Calculated properties

SiH2Cl2 adsorbed on Ni/Si-terminated NiSi(111) precovered with 0.6 iPr-dad per nm² (1.54 nm² cell, iPr-dad: 1,4-diisopropyl-1,4-diazabutadiene) was studied in rev-vdW-DF2 (remark: this method missed its lab check on clean surfaces; the clean surface's cell may differ in width), where its coverage-induced change in adsorption energy from the clean surface (positive if weaker) equals -0.07 eV.

Ir(acac)(CO)2 adsorbed on Al/Ir-terminated IrAl(110) (acac: acetylacetonate) was studied in rev-vdW-DF2, where its maximum Ir-C bond length within the adsorbate equals 2.06 Å.

The reaction Ru(C6H6)(chd) → Ru(C6H6)* + chd (Ru(C6H6)(chd) = (benzene)(1,3-cyclohexadiene)ruthenium) at a full inhibitor layer of acetylacetone (enol) (bound by Hacac + NH2* → C5H7O2* + NH3; 3.4 per nm²), less one molecule per cell, on a-Si3N4 with 4.3 NH2/nm² and 4.3 NH/nm² (in-plane cell area 1.16 nm², pressure of the gas 10 Pa) was studied in transition-state theory on HSE06-D3(BJ)//r2SCAN+rVV10 (remark: not checked against measurements; from a constrained structure, not a true saddle; its edge-sharing tetrahedra may be unusually reactive; one patch of a glass that a learned potential made; the slab has a lower form; the true top may be higher; with estimated vibrations), where its log10[k(250 °C)/s⁻¹] for the adsorbed precursor state reacting equals -20.9.

A vacancy of Zr in HfZrO4 in Pc (an ordered alloy, in its lowest form at each charge) was studied in HSE (remark: not checked against measurements), where its dΔE_f/dε for (001) in-plane biaxial strain (positive in tension), q = -4, ε_F = 0 at the VBM equals -128 meV/% and its formation energy change per unit tensile strain under [100] uniaxial stress, q = -4, E_F at the valence band maximum equals 42 meV/%.

A Co atom (bonded to 7 C, and to 4 Mo of the surface) of intact adsorbed CoCp2 on uncovered (110) face of molybdenum (adsorbed at an areal density of 0.89/nm²) was studied in PBEsol ΔSCF on r2SCAN+rVV10 geometries (remark: its lab check passed, but had no case like this; partly dissociated, with a bond stretched by over 18%; its calibration, in a metal, may not carry over; less sure for a transition metal in a compound), where its Co 2p3/2 BE (vs. E_F, one-point calibration to experiment) equals 778.58 eV.

Within ωB97M-V without VV10//ωB97X-D3(BJ), gaseous IrFCl (name: chlorofluoroiridium) is found to have a dipole moment μ of 0.93 D.

Within GGA-PBEsol, ZrO2, polar orthorhombic phase (Pca21) ((101) layer strained biaxially by +1%, no domain walls, long axis as 1 and polarization direction as 3, fluorite taken as the nonpolar reference) (remark: not checked against measurements) is found to have an elastic tensor component C11 of 342 GPa, an elastic tensor component C22 of 377 GPa, an elastic tensor component C33 of 363 GPa, an elastic tensor component C23 of 122 GPa, an elastic tensor component C13 of 103 GPa and an elastic tensor component C12 of 129 GPa.

Within r²SCAN, an O atom (bonded to 1 In, 1 Ga and 1 Zn; 3.07 Å from the defect) at interstitial H (charge -1; as H on metal; nearest metals Zn at 1.7 Å, Ga at 1.8 Å, Zn at 2.2 Å, Ga at 2.9 Å and Ga at 3.1 Å) in underdense amorphous InGaZnO4 of density 5.53 g/cm³ (remark: such values missed their lab check; a learned potential made the glass; usually not the lowest form at this charge) is found to have a nuclear quadrupole coupling constant C_Q of ¹⁷O of 4.22 MHz and an asymmetry parameter η of the electric field gradient tensor of 0.62.

An ordered monolayer of the alkene C6H12 (Si-H* + R-CH=CH2 → Si-CH2CH2R*, R = butyl) on Si(111) with every atop Si site capped by one H atom (grafting density 3.91 molecules/nm², 2 per simulation cell) was studied in BEEF-vdW on rev-vdW-DF2 geometries (remark: this kind of calculation missed its lab check; such changes were mostly too negative), where its ΔΦ (vacuum level shift, no band bending) equals -0.72 eV.

Within ωB97M-V//ωB97X-D3(BJ), the PtI3 + I channel of gas-phase PtI4 dissociation (remark: not checked against measurements) is found to have a bond dissociation energy D_0 of 0.95 eV.

(cyclopentadienyl)tris(dimethylamido)hafnium adsorbed on a full inhibitor layer of 3-hexyne (bound by hexyne → C6H9* + ½ H2; 2.7 per nm²), less one molecule per cell, on clean (111) facet of Cu (supercell area of 1.48 nm²) was studied in transition-state theory on rev-vdW-DF2//r2SCAN+rVV10 (remark: not checked against measurements; with estimated vibrations), where its molecular desorption activation energy from the local Arrhenius slope at 250 °C equals 0.73 eV, its log10 of the molecular desorption rate constant in s⁻¹ at 150 °C equals 10.4 and its log10 of the molecular desorption rate constant in s⁻¹ at 250 °C equals 12.1.

The reaction O-H* + HfCl4 → O-HfCl3* + HCl (first ligand exchange) on hydroxylated monoclinic-phase HfO2 (001), bridging OH site density 7.6 per nm² (surface supercell of 1.06 nm²) was studied in HSE06-D3(BJ)//r2SCAN+rVV10 (remark: r2SCAN+rVV10 missed its lab check on barriers; a higher saddle may lie on the way; a lower path may exist; the saddle covers only a later part of the step), where its energy barrier measured from the adsorbed state equals 1.48 eV, its ΔE‡ measured from the infinitely separated reactants equals -1.58 eV and its ΔE‡_rev (adsorbed products) equals 0.66 eV.

FeSi-type PdAl was studied in r²SCAN (remark: not checked against measurements), where its A_FS (sum of spin-up and spin-down) equals 16.6 Å⁻², its average Fermi velocity equals 6.70 ×10⁵ m/s and its Fermi-level DOS per atom equals 0.246 states/(eV atom).

Within RPBE + dilute-defect thermodynamics with r2SCAN vibrations, interstitial Ca (Ca_i) in Al4Ca in I4/mmm, No. 139 (two Ca atoms sharing one Ca site, pair axis roughly ∥ ⟨001⟩) (remark: not checked against measurements) is found to have a base-10 logarithm of the equilibrium number of defects per lattice site at 400 °C in the stoichiometric compound of -24.7, a log₁₀ of the thermal-equilibrium defect concentration per lattice site at 400 °C for an 0.2 at.% Al excess of -27.0 and a log₁₀ of the thermal-equilibrium defect concentration per lattice site at 400 °C for an 0.2 at.% Ca excess of -14.2.

Within r2SCAN with semicore states, a Ga atom (bonded to 4 O at 1.84 to 1.93 Å) in amorphous In-Ga-Zn-O (In:Ga:Zn = 2:2:1) (no defects, quench #6) (remark: such values missed their lab check; a learned potential made the glass) is found to have a ⁷¹Ga C_Q of 13.2 MHz.

Within rev-vdW-DF2, the reaction of RuO4 vapor with 4 equiv of SiH4 gas yielding solid ruthenium and 4 equiv of SiH3OH gas (remark: this method missed its lab check, putting depositions too far uphill) is found to have a ΔE_rxn (electronic) of -8.96 eV, a Gibbs reaction energy at 200 °C, all gases at 1 bar each of -8.30 eV, a Gibbs reaction energy at 300 °C, all gases at 1 bar each of -8.26 eV and a Gibbs reaction energy at 400 °C, all gases at 1 bar each of -8.22 eV.

the gas-phase dissociative electron attachment e⁻ + MoCpCl → MoCp + Cl⁻ was studied in ωB97M-V//ωB97X-D3(BJ) (remark: not checked against measurements), where its thermochemical onset at 0 K equals 1.72 eV.

The etch step (*O)2SiF2 + H2S(g) → (*O)SiF2(SH) + *OH (H2S breaking the Si-O back bond) on α-quartz SiO2(0001) with 9.7 geminal silanols per nm² (1.44 nm² cell) was studied in r2SCAN+rVV10 (remark: charges from the smooth valence density), where its net Bader charge on the atoms originating from the gas at the transition state equals 0.04 e and its net Bader charge on the atoms originating from the gas, with the products adsorbed equals 0.06 e.

A defect pair of a P substitutional on S and an interstitial H atom (P_S–H_i) in 2H-molybdenum disulfide in P63/mmc, No. 194 (2H polytype, at the measured lattice, charge 0, atom: S with 3 Mo at 2.40 Å, 4.4 Å from the defect) was studied in PBEsol ΔSCF on r2SCAN geometries (remark: such values missed their lab check, which had only other elements), where its S 2p core-level shift relative to the perfect crystal equals -0.07 eV.

Within B3LYP-D4/C-PCM, Ge-H oxidation of the Ge model cluster GeH(GeH3)2-H by HO2⁻(aq) (no further explicit waters, etchant at 1 mol/L, one-step oxidation) (remark: this method missed its lab check; B3LYP-D4 and ωB97M-V disagree, so the saddle may be misplaced; with so few waters the separated reactants lie too high, so the etchant seems too reactive; ωB97M-V's barriers for Ge and SiGe are far above those from measured etch rates) is found to have a ΔG at 25 °C from the lower to the upper of the two points defining the ωB97M-V barrier of 79.5 kJ/mol.

HCHO on a distorted clean cubic TaN(100) surface (0.65 intact molecules per nm²) was studied in rev-vdW-DF2 (remark: the same calculation in r2SCAN+rVV10 missed its lab check; the thin slab distorts; the surface is metastable, as it has a lower form), where its binding energy to the surface (negative if bound) equals -2.42 eV.

Within ωB97M(2)//PBE0-D3(BJ), the gas-phase reaction Si(NCO)4 + H2O → Si(NCO)3(OH) + HNCO (remark: not checked against measurements; the barrier from the reactants' complex may be much higher) is found to have a Δ‡H (one step, 298 K, from separated reactants) of 106.8 kJ/mol.

Within GGA-PBEsol, Ir(111)-supported Pt5 cluster (unreacted with the surface) (remark: the same calculation in r2SCAN+rVV10 missed its lab check; a larger cell may hold a lower, longer shape) is found to have an energy of the heaped or upright form less the flat-lying form of 0.88 eV.

gaseous TaO(OH) (name: hydroxooxotantalum) was studied in PBE0-D3(BJ)//ωB97X-D3(BJ), where its singlet–triplet electronic energy gap (E_T − E_S) equals 0.24 eV.

An O atom (bonded to 3 Ga; 2.24 Å from the defect) at an O vacancy holding two H (charge 0; as two H on metals; the missing O was bonded to 3 Ga; nearest metals Ga at 1.7 Å, Ga at 1.9 Å, Ga at 2.1 Å, Ga at 2.9 Å and Ga at 3.2 Å) in amorphous Ga2O3 was studied in LAK on r2SCAN geometries (remark: such values missed their lab check; a learned potential made the glass), where its nuclear quadrupole coupling constant C_Q of ¹⁷O equals 6.28 MHz.

Si on Al's site next to a vacancy of N in wurtzite AlN in P63mc (charge 0) was studied in r²SCAN (remark: the vacancy's electrons may be shared out unevenly), where its average net Bader charge of 3 nitrogen atoms at a distance of 3.2 Å from the defect centre equals -2.39 e, its average net Bader charge of 3 aluminum atoms at a distance of 3.2 Å from the defect centre equals 2.40 e, its QTAIM charge of a single Al atom 4.0 Å away from the defect centre equals 2.40 e and its average net Bader charge of 2 nitrogen atoms at a distance of 4.0 Å from the defect centre equals -2.42 e.

Within PBE0-D3(BJ), gaseous AuMe(py) (py: pyridine) is found to have an Au-C bond length (central atom to ligand) of 2.013 Å, an Au-N bond length (central atom to ligand) of 2.114 Å, an IAO charge on the central Au of 0.24 e and a Bader partial charge on the Au centre of 0.08 e.

Within r2SCAN on r2SCAN+rVV10 geometries, the reaction Si-H + NH3 → Si-NH2 + H2 of one molecule with one Si-H bond in hydrogenated amorphous silicon carbonitride (SiCN:H) with 21% H (modelled as Si46N32C26H28) (at one 1.49 Å bond picked for a low transition state, with the attacked Si bonded to 1 H and 3 N, and the leaving H to 1 Si) (remark: barely checked against measurements; the glass is a bond-switching model; other bonds change too; this glass's gap and easiest reactions may be those of defects; probably about 0.2 eV too low, to judge by coupled cluster on molecules; the highest of 2 saddles) is found to have a relative TS energy ΔE_TS (w.r.t. the gas-phase reactant and guest-free glass) of 0.77 eV and a reaction barrier measured from the molecule's most stable state beside the bond of 1.02 eV.

Within r2SCAN ΔSCF on r2SCAN+rVV10 geometries, a surface O atom (bonded to 2 Al, and to Si of the adsorbate; 0.2 Å above the adsorbate-free surface's top heavy atom) beside reacted Si2H6 (split into H5Si2 (on O) and H (on Al)) on bare (0001) surface of α-Al2O3 (adsorbed at an areal density of 0.73/nm²) (remark: its lab check passed, but had no case like this; other products may be lower) is found to have an O 1s binding energy (referenced to the vacuum level of the adsorbate-free surface, calibrated to one measured line) of 537.18 eV, an O 1s core-level shift with respect to the substrate line of 1.84 eV, an initial-state part of BE(O 1s) − BE(substrate O 1s) of 1.76 eV and a screening component of the substrate-referenced oxygen 1s binding-energy shift of 0.08 eV.

Within HSE, V_O with added Cl near the a-Al2O3/a-InGaZnO4 interface (within non-crystalline InGaZnO4, 6.4 Å from interface no. 1) (remark: one site in one model) is found to have a total spin magnetic moment (q = +1) of 0.00 Bohr magnetons, a nearest-neighbor distance of the Cl atom, to Zn, charge state +1 of 2.386 Å and an IAO charge on the chlorine atom (q = +1) of -0.36 e.

CH3F adsorbed on Al/Ni-terminated NiAl(110) was studied in r2SCAN+rVV10//rev-vdW-DF2 (remark: the same calculation in rev-vdW-DF2 missed its lab check on binding energies), where its Gibbs adsorption energy within the harmonic approximation at 200 °C and 10 Pa equals 0.72 eV, its Gibbs adsorption energy within the harmonic approximation at 300 °C and 10 Pa equals 0.91 eV and its Gibbs adsorption energy within the harmonic approximation at 400 °C and 10 Pa equals 1.11 eV.

Within rev-vdW-DF2, solid Cr(CH2SiMe3)4 (CH2SiMe3 has SMILES C[Si](C)(C)[CH2-]) (molecular crystal, C2/c, Z = 2 (primitive cell), ordered model of the disordered structure) is found to have a Cr-C bond length (avg.) of 1.990 Å, a shortest non-bonded C...H distance between molecules of 2.69 Å, a closest approach of hydrogen atoms in different molecules of 2.25 Å and a shortest non-bonded Si...H distance between molecules of 3.37 Å.